Li2CrO4 (space group R-3), holes; HSE06+SOC (remark: The holes are so heavy that they may hop rather than move in bands, which the calculation assumes); thermopower at 900 K for a doping level of 1e+18 cm⁻³: 851 uV/K; thermopower at 900 K for a doping level of 1e+19 cm⁻³: 653 uV/K; thermopower at 900 K for a doping level of 1e+20 cm⁻³: 454 uV/K; thermopower at 900 K for a doping level of 1e+21 cm⁻³: 255 uV/K
Ag2Sc2TiS6 (space group P-31m), free holes; r2SCAN+SOC (remark: The undoped crystal's own electrons and holes change the coefficient by 10 μV/K or more up to 10¹⁸ per cm³ at 600 K and up to 10¹⁹ at 900 K, and the second set's often at heavier doping and lower temperature too. Those values hang on the gap, and on giving electrons and holes the same relaxation time. r2SCAN usually makes a gap too narrow. HSE06 gives these bands a gap of 1.23 eV); thermopower at 900 K for a doping level of 1e+18 cm⁻³: 280 uV/K; thermopower at 900 K for a doping level of 1e+19 cm⁻³: 439 uV/K; thermopower at 900 K for a doping level of 1e+20 cm⁻³: 325 uV/K; thermopower at 900 K for a doping level of 1e+21 cm⁻³: 140 uV/K
Ba(H2PO2)2 (barium hypophosphite) (space group Ccce), free holes; HSE06+SOC; thermopower at 900 K for a doping level of 1e+18 cm⁻³: 735 uV/K; thermopower at 900 K for a doping level of 1e+19 cm⁻³: 536 uV/K; thermopower at 900 K for a doping level of 1e+20 cm⁻³: 339 uV/K; thermopower at 900 K for a doping level of 1e+21 cm⁻³: 152 uV/K
ScHCl (space group R-3m), free carriers (electrons); r2SCAN+SOC (remark: The undoped crystal's own electrons and holes change the coefficient by 10 μV/K or more up to 10²¹ per cm³ at 300 K, up to 10²¹ at 600 K and up to 10²¹ at 900 K, and the second set's often at heavier doping and lower temperature too. Those values hang on the overlap, and on giving electrons and holes the same relaxation time. r2SCAN can close a real gap. HSE06 gives these bands no gap); thermopower at 900 K for a doping level of 1e+18 cm⁻³: -40 uV/K; thermopower at 900 K for a doping level of 1e+19 cm⁻³: -41 uV/K; thermopower at 900 K for a doping level of 1e+20 cm⁻³: -43 uV/K; thermopower at 900 K for a doping level of 1e+21 cm⁻³: -56 uV/K
PbGaO(BO3) (space group Pnma), free holes; r2SCAN+SOC; thermopower at 900 K for a doping level of 1e+18 cm⁻³: 740 uV/K; thermopower at 900 K for a doping level of 1e+19 cm⁻³: 542 uV/K; thermopower at 900 K for a doping level of 1e+20 cm⁻³: 344 uV/K; thermopower at 900 K for a doping level of 1e+21 cm⁻³: 150 uV/K
Al2O3 (space group Pna21), electrons; r2SCAN+SOC; thermopower at 900 K for a doping level of 1e+18 cm⁻³: -516 uV/K; thermopower at 900 K for a doping level of 1e+19 cm⁻³: -320 uV/K; thermopower at 900 K for a doping level of 1e+20 cm⁻³: -142 uV/K
MgTi2O5 (magnesium dititanate) (space group C2/c), free holes; HSE06+SOC; thermopower at 900 K for a doping level of 1e+18 cm⁻³: 832 uV/K; thermopower at 900 K for a doping level of 1e+19 cm⁻³: 634 uV/K; thermopower at 900 K for a doping level of 1e+20 cm⁻³: 436 uV/K; thermopower at 900 K for a doping level of 1e+21 cm⁻³: 240 uV/K
BaSrCu2Se2F2 (space group P4mm), free carriers (electrons); HSE06+SOC; thermopower at 900 K for a doping level of 1e+18 cm⁻³: -540 uV/K; thermopower at 900 K for a doping level of 1e+19 cm⁻³: -346 uV/K; thermopower at 900 K for a doping level of 1e+20 cm⁻³: -183 uV/K